Computed values

In5GaP4Sb2 [Pm], Al substituting for In (site 1 of 5), 1 in 10 by PET-OMat-S (machine-learned potential) -> substitutional energy -0.5 eV
AuSnInSe$_3$ [Cmcm], bismuth at the tin position ($\mathrm{Bi_{Sn}}$), 1 out of 6 by r2SCAN+rVV10 (remark: doubtful: it includes the strain energy of another functional's geometry) -> substitutional energy 0.8 eV
BaRh$_2$GaAs [I4mm], tin at the gallium position ($\mathrm{Sn_{Ga}}$), 1 out of 5 by DFT-r2SCAN -> substitutional energy 0.5 eV
Pb$_5$SnS$_2$Te$_4$ [Pm], antimony at the lead position ($\mathrm{Sb_{Pb}}$) (site 3 of 5), 1 out of 10 by DFT-r2SCAN -> substitutional energy 1.7 eV
GeCu$_2$O$_4$ [Fddd], tungsten at the copper position ($\mathrm{W_{Cu}}$), 1 out of 8 by DFT-HSE06 (remark: doubtful: it includes the strain energy of another functional's geometry) -> substitutional energy 0.9 eV
ordered GeSe$_{0.5}$Te$_{0.5}$ [R3m], bromine at the tellurium position ($\mathrm{Br_{Te}}$), 1 out of 7 by DFT-r2SCAN -> substitutional energy 0.5 eV
NbMoSe3Te [P-3m1], S substituting for Se (site 3 of 3), 1 in 18 by r2SCAN+rVV10 -> substitutional energy -0.3 eV
wurtz-stannite Cu$_2$ZnSiS$_4$, gallium at the zinc position ($\mathrm{Ga_{Zn}}$), 1 out of 4 by DFT-PBEsol -> substitutional energy 1.4 eV
C15 TaV2 [Fd-3m], In substituting for V, 1 in 16 by r2SCAN+SOC -> substitutional energy 0.6 eV
chalcopyrite AgGaS2 [I-42d], C substituting for Ga, 1 in 8 by DFT-r2SCAN -> substitutional energy 6.1 eV
Zr5SnGe2 [Fmmm], Zn substituting for Sn, 1 in 4 by PET-MAD-S 1.6 (machine-learned potential) -> substitutional energy 1.7 eV
15R-SiC, zinc at the silicon position ($\mathrm{Zn_{Si}}$) (site 3 of 5), 1 out of 35 by DFT-PBEsol (remark: doubtful: the cell isn't fully relaxed) -> substitutional energy 4.6 eV
La$_6$Bi$_2$AsTe$_3$ [P$\bar{1}$], lead at the bismuth position ($\mathrm{Pb_{Bi}}$), 1 out of 6 by rev-vdW-DF2 (remark: doubtful: it includes the strain energy of another functional's geometry) -> substitutional energy 0.8 eV
Ca3AsClBr2 [P4/mmm], Se substituting for As, 1 in 4 by DFT-HSE06 (remark: doubtful: it includes the strain energy of another functional's geometry) -> substitutional energy 0.0 eV
YB$_2$C [Pbam], nitrogen at the boron position ($\mathrm{N_{B}}$) (next to 1 B and 2 C), 1 out of 16 by DFT-r2SCAN -> substitutional energy 1.7 eV
InAlTe3 [R3m], Ge substituting for Al, 1 in 7 by rVV10 -> substitutional energy 0.4 eV
MgCd$_3$Zn$_2$O$_6$ [Pm], copper at the zinc position ($\mathrm{Cu_{Zn}}$) (site 1 of 2), 1 out of 4 by WC (remark: doubtful: it includes the strain energy of another functional's geometry) -> substitutional energy 2.8 eV
MgZnSn [Cmc2$_1$], indium at the zinc position ($\mathrm{In_{Zn}}$), 1 out of 8 by DFT-HSE06 -> substitutional energy 0.4 eV
ordered W$_{0.5}$Mo$_{0.5}$STe [Pm], antimony at the tellurium position ($\mathrm{Sb_{Te}}$) (site 2 of 4), 1 out of 8 by rVV10 -> substitutional energy 1.0 eV
ordered Ta$_5$Ge$_{2.5}$Si$_{0.5}$ [F222], zirconium at the tantalum position ($\mathrm{Zr_{Ta}}$) (4-fold site), 1 out of 20 by DFT-r2SCAN -> substitutional energy -0.3 eV
ordered Mg$_{0.125}$Zn$_{0.875}$O [C2/m], cadmium at the zinc position ($\mathrm{Cd_{Zn}}$) (site 1 of 4), 1 out of 21 by DFT-PBEsol -> substitutional energy 1.1 eV
Ti$_2$In$_5$ [P4/mbm], silver at the indium position ($\mathrm{Ag_{In}}$) (site 1 of 2), 1 out of 20 by DFT (LDA) (remark: doubtful: it includes the strain energy of another functional's geometry) -> substitutional energy 0.6 eV
NbNi$_2$Al [P6$_3$/mmc], cadmium at the aluminum position ($\mathrm{Cd_{Al}}$), 1 out of 8 by PET-MAD-S 1.6 (machine-learned potential) -> substitutional energy 2.0 eV
Ca$_3$IrNi$_6$B$_2$ [C2/m], carbon at the boron position ($\mathrm{C_{B}}$), 1 out of 6 by DFT-PBEsol -> substitutional energy 0.8 eV
BiGaTeO$_6$ [P312], zinc at the gallium position ($\mathrm{Zn_{Ga}}$), 1 out of 6 by PET-MAD-S 1.6 (machine-learned potential) -> substitutional energy 2.2 eV
antiperovskite Ba$_3$SnO, hydrogen at the oxygen position ($\mathrm{H_{O}}$), 1 out of 8 by r2SCAN+rVV10 (remark: doubtful: it includes the strain energy of another functional's geometry) -> substitutional energy 5.3 eV
Ni$_3$GeS$_4$ [I$\bar{4}$2m], aluminum at the nickel position ($\mathrm{Al_{Ni}}$) (site 1 of 2), 1 out of 12 by DFT-PBEsol -> substitutional energy -0.9 eV
In$_3$Ga$_3$As$_5$Sb [Pmm2], lead at the indium position ($\mathrm{Pb_{In}}$) (next to 4 As), 1 out of 6 by r2SCAN+rVV10 (remark: doubtful) -> substitutional energy 1.4 eV
Sn$_4$Ge$_2$STe$_5$ [P3m1], antimony at the tellurium position ($\mathrm{Sb_{Te}}$) (site 5 of 5), 1 out of 20 by DFT (LDA) -> substitutional energy 0.5 eV
MgV2O4 [Imma], Ag substituting for Mg, 1 in 4 by BEEF-vdW (remark: doubtful: it includes the strain energy of another functional's geometry) -> substitutional energy 5.0 eV
Hf$_3$Te$_2$ [I4/mmm], tantalum at the hafnium position ($\mathrm{Ta_{Hf}}$) (13-fold site), 1 out of 15 by PET-MAD-S 1.6 (machine-learned potential) (remark: doubtful: it includes the strain energy of another functional's geometry) -> substitutional energy 1.0 eV
C14 Laves phase TaCo$_2$, scandium at the tantalum position ($\mathrm{Sc_{Ta}}$), 1 out of 12 by r2SCAN+rVV10 -> substitutional energy -0.2 eV